compound; space group; functional; theoretical band gap [eV]
Cs6ZnSnS6; #8; HSE06@PBE; 3.07